crystal  symmetry  case  theory  remark  result
amorphous gallium zinc oxide with an atomic Ga:Zn ratio of 1:2  -  O atom (bonded to 1 Ga and 2 Zn; 2.59 Å from the defect) at an O vacancy (charge +2; the missing O was bonded to 1 Ga and 2 Zn; nearest metals Zn at 2.1 Å, Ga at 2.5 Å, Zn at 2.5 Å, Ga at 2.6 Å and Ga at 3.7 Å)  DFT-r2SCAN  not checked against measurements; a learned potential made the glass; without the cell's charged background, about 0.2 eV higher per unit of positive charge; with the core hole its sign may differ  O 1s XPS binding energy shift (initial-state approximation) referenced to the mean of all O sites in the defect-free film 0.03 eV; initial-state oxygen 1s core-electron binding energy minus that of the same atom without the defect 0.42 eV
ionizing electron–molecule collision e + Li(OAc) → OAc + Li⁺ + 2e in the gas phase  -  -  B2GP-PLYP-D3(BJ)//ωB97X-D3(BJ)  not checked against measurements  0 K thermochemical limit for the reaction 10.59 eV
a-HfO2 with OH coverage of 6.7 nm⁻²  -  Zr atom (bonded to 3 N and 5 C, and to O of the surface) of intact adsorbed ZrCp(NMe2)3, coverage 0.84 per nm²  r2SCAN ΔSCF on r2SCAN+rVV10 geometries  its lab check passed, but had no case like this; one small patch, and a learned potential made the glass; its calibration, in a metal, may not carry over; a bond of the surface opens; less sure for a transition metal in a compound  Zr 3d5/2 XPS binding energy referred to the vacuum level of the surface before adsorption and calibrated to a single measured peak 185.30 eV
w-Al0.67Sc0.33N with Be at 18.8% of the metal sites and charge-balancing vacancies at 6.25% of the N sites  -  stress-free, one quasi-random Al23Sc16Be9N45 cell  DFT (LDA)  the same calculation in r2SCAN+rVV10 missed its lab check  optical dielectric constant normal to the c-axis 5.42; εzz^∞ (z ∥ c) 5.79
intermediate formed when TaI5 undergoes gas-phase ligand exchange with Al(CH3)3 to yield Ta(CH3)I4 and Al(CH3)2I  -  singlet, with both the old and the new bonds  PBE0-D3(BJ)//ωB97X-D3(BJ)  not checked against measurements  relative enthalpy at 298 K (vs. separated reactants) -66.1 kJ/mol
HfRhSn  P-62c  r2SCAN structure  r2SCAN + Boltzmann transport with a constant mean free path  not checked against measurements  orbital magnetoresistance with the field perpendicular to the current (three-axis average, field × mean free path = 100 T nm) 1.1 %; orbital magnetoresistance with the field perpendicular to the current (three-axis average, field × mean free path = 1000 T nm) 47 %; orbital Δρ/ρ (B ∥ I, three-axis average, Bℓ = 100 T nm) 0.66 %; orbital Δρ/ρ (B ∥ I, three-axis average, Bℓ = 1000 T nm) 28 %
beta-silicon nitride  P63/m  Zn replacing Si (ZnSi)  DFT-HSE06  -  q_max (stable charge states) 0.00 e; lower limit of the stable charge states -2 e
interstitial H in the subsurface of Ni/Si-terminated NiSi(111)  -  axes b < a < c, 1.3 H atoms/nm², most stable site 2.15 to 4.3 Å deep  BEEF-vdW on rescaled rev-vdW-DF2 geometries  the same calculation in rev-vdW-DF2 missed its lab check on pure metals  incorporation energy of H with μ_H = ½ E(H2) (gas-phase molecule, negative if exothermic) 1.03 eV; energy referenced to hydrogen adsorbed on the surface 1.61 eV
Ge(110), with one H on each top Ge atom  -  etch step (*Ge)(*GeH)2GeF + HF(g) + NH3(g) → (*Ge)(*GeH)GeF2 + *GeH2 + NH3(g) (HF breaking the Ge-Ge chain bond, with NH3 as the proton's relay), 1.36 nm² cell  RPBE//r2SCAN+rVV10  r2SCAN+rVV10 missed its lab check on barriers  barrier height ΔE‡ above the adsorbed pre-reaction complex 2.47 eV; ETS (relative to separated reactants) 1.98 eV; Ea,rev (from adsorbed products) 0.94 eV
an isolated pair of neutral Ga and Hf atoms  -  lowest electronic state found, head-on collision, by centre-of-mass energy  scalar-relativistic PBE0  not checked against measurements; lacks spin-orbit coupling, which matters here  closest-approach distance at 1 eV 2.013 angstrom; closest-approach distance at 3 eV 1.878 angstrom; closest-approach distance at 10 eV 1.641 angstrom; closest-approach distance at 30 eV 1.389 angstrom; closest-approach distance at 100 eV 1.113 angstrom
the aqueous oxidation of the Si-H bond of SiH(SiH3)2-H (a cluster model of silicon) by HO2⁻  -  1 further explicit water, etchant at 1 mol/L, multistep oxidation  ωB97M-V/SMD//B3LYP-D4  this method missed its lab check; with so few waters the separated reactants lie too high, so the etchant seems too reactive  ΔG(separated reactants → reactant complex) at 25 °C 25.4 kJ/mol; Gibbs free energy change for forming the intermediate adduct from the separated reactants at 25 °C 9.6 kJ/mol; ΔGPC relative to isolated reactants (T = 25 °C) -413.4 kJ/mol
monoclinic zirconia  P21/c  C–H defect pair (C_O–H_i), in its lowest form at each charge  DD-r2SCAN  its two charges lie on unlike sites or axes; not checked against measurements  E(+/-) - E_VBM 3.33 eV; pressure coefficient of ε(+1/-1) − EV 21 meV/GPa; pressure dependence of the (+1/-1) level depth below EC, d(EC − ET)/dP -20 meV/GPa
amorphous InGaZnO4 of low density (4.75 g/cm³)  -  O atom (bonded to 1 In, 1 Ga and 2 Zn; 3.14 Å from the defect) at an O vacancy holding two H (charge 0; as two H on metals; the missing O was bonded to 2 In and 1 Ga; nearest metals Ga at 1.9 Å, In at 2.3 Å, In at 2.3 Å, In at 3.5 Å and Zn at 4.0 Å)  HSE06 on r2SCAN geometries  such values missed their lab check; a learned potential made the glass  C_Q(¹⁷O) -3.52 MHz
amorphous phase of In-Ga-Zn-O with 1:2:1 cation stoichiometry  -  O atom (bonded to 3 In and 1 Ga; to 2 In and 1 Ga without the defect; 2.74 Å from the defect) at an O vacancy holding one H (charge -1; as H on metal; the missing O was bonded to 2 In and 1 Ga; nearest metals Ga at 1.6 Å, In at 1.9 Å, In at 2.3 Å, In at 3.2 Å and Zn at 3.3 Å)  LAK on r2SCAN geometries  such values missed their lab check; a learned potential made the glass; metals trap two of the electrons, and in HSE06 such forms are almost never as stable as charge +1  C_Q(¹⁷O) 2.25 MHz
pair of neutral B and Rb atoms in vacuum  -  lowest electronic state found, head-on collision, by centre-of-mass energy  scalar-relativistic CCSD(T)  not checked against measurements  closest-approach distance at 1000 eV 0.369 angstrom; closest-approach distance at 3000 eV 0.221 angstrom
quartz (silica)  P3221  C–H defect pair (C_O–H_i), charge 0, spin 1/2, about C1 symmetry, nucleus: O with 2 Si at 1.61 to 1.62 Å, 2.79 Å from the atom with the most spin  DFT-HSE06  -  p contribution to the site's PAW-sphere spin magnetisation 0.015 electrons
reaction Rh(MeCp)(chd)* + O* → Rh(cyclo[C(CH2)CHCHCHCH])(chd)* + OH* on Rh(211)  -  chd: 1,3-cyclohexadiene  RPBE//rev-vdW-DF2  this method puts whole depositions too far uphill; a bond is so stretched that an adsorbate may be little more than its pieces  ΔE_rxn (species adsorbed separately) -1.67 eV
amorphous In-Ga-Zn oxide (In:Ga:Zn = 5:1:6)  -  O atom (bonded to 1 In and 3 Zn; to 3 Zn without the defect; 2.62 Å from the defect) at interstitial H (charge -1; as H on metal; nearest metals Zn at 1.7 Å, In at 2.0 Å, In at 2.6 Å, Zn at 3.0 Å and Ga at 3.1 Å)  DFT-r2SCAN  such values missed their lab check; a learned potential made the glass; usually not the lowest form at this charge  C_Q(¹⁷O) -1.57 MHz; ηQ 0.88
aqueous [Te(C6H5O7)(OH)4]⁻  -  octahedral, singlet, ligand bound by 1 alcohol O and 1 carboxyl O, protonated at carboxyl O; ligand, in any protonation state: citrate  B3LYP-D4/C-PCM with no outer waters  -  bond length from Te to the ligand's alcohol O 1.972 Å; Te–O(carboxyl) bond length 2.047 angstrom; shortest distance from Te to a coordinated hydroxide oxygen 1.937 angstrom; d_max(Te–OH) 1.974 angstrom
Na adatom on free-standing single-layer hexagonal BN with a four-atom vacancy (one N plus its three nearest neighbours) whose 6 rim atoms are singly H-terminated  -  -  rev-vdW-DF2 on r2SCAN+rVV10 geometries  the same calculation in r2SCAN+rVV10 missed its lab check  E_bind at the most favourable binding site, free-atom reference, positive when bound 0.20 eV; transition-state energy for penetration relative to the free atom 1.04 eV; energy at the most stable site relative to an adatom on the pristine sheet -0.05 eV; energy at the top of the pass-through path measured from the adatom state on the pristine monolayer 1.19 eV
hexagonal close-packed titanium  -  diffusion of the Mg_Ti-V_Ti complex, path: the lowest for long-range travel within one plane  DFT-PBEsol  a rival form or path lies close; it may have changed its form; this method missed its lab check  activation energy for migration in the most favorable orientation, uniaxially stressed along [100] to +1% strain 0.549 eV
CH2CNHC(ads) → CH2CNC(ads) + H(ads) on the Ni(111) surface  -  -  optB88-vdW//rev-vdW-DF2  not checked against measurements  ΔE_rxn (species adsorbed separately) -0.06 eV
NH2 adsorbed on OH-terminated 4H-SiC(0001), with one OH on each top Si atom  -  coverage 1.02 per nm², intact  r2SCAN+rVV10  not checked against measurements; an idealized termination  adsorption energy (negative if bound) -0.35 eV
Ru (ruthenium)  P63/mmc  pair of carbon interstitials, 96-site supercell  RPBE on rescaled r2SCAN geometries  not checked against measurements; may not be converged with the cell's size; may not be converged with the k-mesh; only an order of magnitude, with no vibrational entropy  common logarithm of the equilibrium pair formation constant at 100 °C (pairs over the product of unbound solutes, each normalised per host atom, at infinite dilution) 0.6; common logarithm of the equilibrium pair formation constant at 400 °C (pairs over the product of unbound solutes, each normalised per host atom, at infinite dilution) 0.3
the reaction (CH3)3CN* → CH3C(CH2)(CH3)N* + H* on Mo(110) precovered with 7.1 Cl per nm²  -  1.12 nm² cell  rev-vdW-DF2  this method missed its lab check on clean surfaces' barriers; the layer rearranges into a higher form than its reference, and a lower one may exist  intrinsic activation energy of the surface step, from the adsorbed reactant 0.99 eV; activation barrier for the back reaction starting from separately adsorbed products 0.46 eV; ETS(covered) − ETS(clean), both relative to the gas phase 1.38 eV
gaseous YCl3(OMe2)  -  name: trichloro(dimethyl ether)yttrium  binary-encounter-Bethe (BEB) theory on Hartree-Fock orbitals with an ωB97M-V threshold  not checked against measurements; Hartree-Fock's electronic state may differ from DFT's  Maxwellian electron-impact ionization rate coefficient at Te = 2 eV 3.3e-16 m³/s; Maxwellian electron-impact ionization rate coefficient at Te = 3 eV 3.3e-15 m³/s; Maxwellian electron-impact ionization rate coefficient at Te = 5 eV 2.4e-14 m³/s; Maxwellian electron-impact ionization rate coefficient at Te = 10 eV 1.3e-13 m³/s
the reaction Ta(NH2)* → Ta(NH)* + H* on N-terminated ε-TaN(10-11)  -  -  rev-vdW-DF2  this method puts whole depositions too far uphill  ΔE_rxn (species adsorbed separately) -0.97 eV
amorphous Al2O3 with 7.2×10¹⁴ OH/cm²  -  Mo(CO)6 adsorbed on a full inhibitor layer of acetic acid (bound by AcOH + OH* → C2H3O2* + H2O; 5.4 per nm²), 1.11 nm² cell, gas at 10 Pa  transition-state theory on ωB97M-V//r2SCAN+rVV10  not checked against measurements; one patch of a glass that a learned potential made; the reference layer relaxed to a lower form; the slab has a lower form; with estimated vibrations  log10 of the equilibrium fractional coverage of the molecular (non-dissociated) precursor state at 250 °C, ignoring its reactions -7.2
vapor-phase ligand metathesis of Rh(CH2CHCH2)(CO)2 with Zn(C2H5)2 giving Rh(C2H5)(CO)2 and Zn(CH2CHCH2)(C2H5)  -  -  collision-limit rate theory on ωB97M-V//ωB97X-D3(BJ)  not checked against measurements; no saddle was found, and the real rate may be far lower; one step's saddle wasn't found in DFT  log10 of an upper limit on the rate constant (cm³ molecule⁻¹ s⁻¹) at 100 °C in the high-pressure limit -22.0; log10 of an upper limit on the rate constant (cm³ molecule⁻¹ s⁻¹) at 200 °C in the high-pressure limit -19.2; log10 of an upper limit on the rate constant (cm³ molecule⁻¹ s⁻¹) at 300 °C in the high-pressure limit -17.4; log10 of an upper limit on the rate constant (cm³ molecule⁻¹ s⁻¹) at 400 °C in the high-pressure limit -16.1
aqueous half-reaction [VOCl(OH)(H2O)2] + H2O + H⁺ + e⁻ ⇌ [VCl(OH)2(H2O)3]  -  -  r2SCAN-D4/SMD//B3LYP-D4 with no outer waters  the same calculation in ωB97M-V/SMD missed its lab check; the method's mean absolute error on like measurements is 0.26 V  standard reduction potential vs. SHE -0.05 V
beta-gallium oxide  C2/m  Sb replacing Ga (SbGa), octahedral Ga site, neutral, 1e20 defects/cm³  r2SCAN + T-matrix and Boltzmann transport  this method missed its lab check  average phonon-defect scattering rate at 1.5 THz due to force-constant changes only 39 ns⁻¹; average phonon-defect scattering rate at 2 THz due to force-constant changes only 72 ns⁻¹; average phonon-defect scattering rate at 3 THz due to force-constant changes only 59 ns⁻¹; average phonon-defect scattering rate at 4 THz due to force-constant changes only 78 ns⁻¹; average phonon-defect scattering rate at 6 THz due to force-constant changes only 64 ns⁻¹
oxygen vacancy in amorphous indium–gallium oxide (In:Ga atomic ratio 2:1)  -  180-atom sample no. 6  r2SCAN + transition-state theory  a learned potential made the glass; not checked against measurements; corrected for the glass's own relaxation  log10 of the defect diffusion coefficient in cm²/s for charge state +2 at 100 °C -24.2; log10 of the defect diffusion coefficient in cm²/s for charge state +2 at 200 °C -19.3; log10 of the defect diffusion coefficient in cm²/s for charge state +2 at 300 °C -16.1; log10 of the defect diffusion coefficient in cm²/s for charge state +2 at 400 °C -13.8